PET-OMat-S (machine-learned potential) predicts that ordered Si0.5Sn0.5 in R-3m (biaxially strained by +1% in the (11-20) plane) has an elastic strain energy of 2.100 meV atom⁻¹ and a mean in-plane normal stress in the tension-positive convention of 1.155 GPa.
GFN1-xTB (tight binding) gives Th2S3-type Ti2O3 in Pnma (+3% biaxial strain in the (001) plane) an elastic strain energy of 15.01 meV atom⁻¹ and a mean in-plane normal stress in the tension-positive convention of 8.489 GPa.
DFT-LDA predicts that SnS2 (tin(IV) sulfide) in I4/m (+1.5% axial strain in the [001] direction) has an elastic strain energy of 1.468 meV atom⁻¹ and a uniaxial stress (+ tensile, − compressive) of 1.165 GPa.
MEAM (force field) predicts that alpha-Ti in P63/mmc (+4.5% uniaxial strain along [11-20], other dimensions held) has an elastic strain energy of 16.98 meV atom⁻¹ and a uniaxial stress (+ tensile, − compressive) of 6.564 GPa.
MACE-MPA-0 (machine-learned potential) gives intermetallic La2Co3 in Cmce (+2% axial strain in the [100] direction) an elastic strain energy of 0.782 meV atom⁻¹ and a uniaxial stress (+ tensile, − compressive) of 0.627 GPa.
DFT-LDA gives Cs2CdPbBr6 in P4/mmm (+3% biaxial strain in the (100) plane, other dimensions held) an elastic strain energy of 13.93 meV atom⁻¹ and a mean in-plane normal stress in the tension-positive convention of 1.920 GPa.
GFN1-xTB (tight binding) predicts that Co3PtSi4 (cobalt platinum silicide) in R3 (shear strain of +1.12% between the [11-20] and [0001] directions) has an elastic strain energy of 0.295 meV atom⁻¹ and a shearing stress of 0.653 GPa.
PET-MAD-S 1.6 (machine-learned potential) gives GeSi2 in C2/m (under biaxial strain of +3% in the (001) plane, other dimensions fixed) an elastic strain energy of 21.45 meV atom⁻¹ and a mean in-plane normal stress in the tension-positive convention of 5.135 GPa.
MACE-MPA-0 (machine-learned potential) predicts that FeCoNi in P2/m (-0.8% uniaxial strain along [001]) has an elastic strain energy of 0.657 meV atom⁻¹ and a uniaxial stress (+ tensile, − compressive) of -2.319 GPa.
SevenNet-0 (machine-learned potential) predicts that FeCr2S4 in Fd-3m (-1.2% uniaxial strain along [110]) has an elastic strain energy of 0.410 meV atom⁻¹ and a uniaxial stress (+ tensile, − compressive) of -0.643 GPa.
GFN1-xTB (tight binding) gives ordered Sn0.3125Ge0.6875 in Pm (under biaxial strain of +1.6% in the (001) plane, other dimensions fixed) an elastic strain energy of 5.245 meV atom⁻¹ and a mean in-plane normal stress in the tension-positive convention of 1.885 GPa.
GGA-PBEsol predicts that Cd2HgTe3 (cadmium mercury telluride) in I-4m2 (biaxially strained by -2.4% in the (001) plane) has an elastic strain energy of 5.412 meV atom⁻¹ and a mean in-plane normal stress in the tension-positive convention of -1.027 GPa.